First-principles data

At the vdW-DF-C09 level, a sheet of PdSeO3 shows an EA of 4.39 eV.
At the r²SCAN+D3(BJ) level, a BaGaO$_5$Ta(010) slab (C2/c, No. 15) (film thickness 9.4 Å) (remark: doubtful: it includes the strain energy of another functional's geometry) shows a surface formation energy of 2.35 J m⁻².
At the HSE06 level, the (100) surface of NbZnGa (P4/nmm) (3.7 Å film) shows a work function φ of 4.12 eV.
According to rVV10, CrMnSe$_4$ (P2/m, No. 10) has a volume per atom of 21.0 Å³/atom.
According to r²SCAN+D3(BJ), a CLa$_6$Sb$_2$(111) slab (Fm$\bar{3}$m, No. 225) (film thickness 5.8 Å) has an electronic density of states near the Fermi level (within about 0.2 eV) of 1.640 states/eV per atom.
According to HSE12s, B$_2$Fe$_2$Ni (P4/mbm, No. 127) has an electronic density of states near the Fermi level (within about 0.4 eV) of 0.195 states/eV per atom, a near-E$_F$ spin polarization of -36.91 % and a largest local magnetic moment (spin contribution) of 3.010 μB.
According to HSE06, an Al$_2$AsB$_2$P$_3$(11$\bar{2}$0) slab (P3m1, No. 156) (film thickness 3.5 Å) has an average distance from each atom to its closest neighbor of 2.036 Å, a slab thickness between the outermost nuclei of 2.896 Å and a smallest interatomic separation of 1.847 Å.
According to PBEsol, CoGa$_5$LaNi (Imm2, No. 44) has a compression modulus of 101 GPa.
At the r²SCAN+SOC level, neutral antisite Ge on the Mo sublattice in GeMo$_3$Nb$_3$Sn (R3, No. 146) (supercell of 32 atoms) shows an electronic density of states near the Fermi level (within about 0.4 eV) of 0.527 states/eV per atom.
According to AM05, a neutral Si-on-Co antisite in ThCr2Si2-type LaCo2Si2 (I4/mmm) (25-atom cell, from the pure elements) (remark: doubtful: it includes the strain energy of another functional's geometry) has an E$_f$ of 0.58 eV.
At the BEEF-vdW level, a Nb$_7$Ta(100) slab (I4/mmm, No. 139) (film thickness 11.6 Å) (remark: doubtful: it includes the strain energy of another functional's geometry) shows a surface formation energy of 2.26 J m⁻².
According to r2SCAN, W substituting for Ti (site 2 of 2) in Ti3SnC (C2/m) (1 in 18) has a substitution energy of 1.72 eV.
At the PBEsol level, a W dopant on a Ge site in hexagonal GeMn$_3$ (on 1 of 6 sublattice sites) (remark: doubtful) shows an electronic density of states near the Fermi level (within about 0.4 eV) of 1.027 states/eV per atom, a near-E$_F$ spin polarization of 0.45 %, a M$_{tot}$ per cell of 1.158 μB and a largest local magnetic moment (spin contribution) of 1.694 μB.
According to HSE06, Ag$_3$Cu (P4/mmm, No. 123) has a computed band gap of 0.00 eV.
At the r2SCAN level, an Al$_2$AsP(11$\bar{2}$0) slab (R$\bar{3}$m, No. 166) (film thickness 5.4 Å) shows an electronic density of states near the Fermi level (within about 0.2 eV) of 0.263 states/eV per atom.
According to HSE06, neutral antisite Hf on the Pd sublattice (12-fold site) in Hf$_3$Pd$_4$ (R$\bar{3}$, No. 148) (supercell of 28 atoms) has an electronic density of states near the Fermi level (within about 0.4 eV) of 0.560 states/eV per atom.